In-Zn-O in the amorphous phase (In:Zn at. ratio 5:1), O atom (neighbours In at 2.04 Å (which has 6 O), In at 2.09 Å (6 O), In at 2.09 Å (5 O)), defect-free, quenched sample 5, 1 eV broadening, energy scale calibrated to ZnO's measured peak / r2SCAN with half a core hole (remark: such values missed their lab check; a learned potential made the glass) / onset of the O K-edge absorption (where the cross-section reaches 0.25 Mb): 531.00 eV / centroid of the O K-edge absorption (over 528 to 548 eV): 538.63 eV / peak energy of the O K-edge absorption (1st of 4 peaks): 533.0 eV / peak energy of the O K-edge absorption (2nd of 4 peaks): 537.4 eV / peak energy of the O K-edge absorption (3rd of 4 peaks): 539.8 eV / peak energy of the O K-edge absorption (4th of 4 peaks): 542.4 eV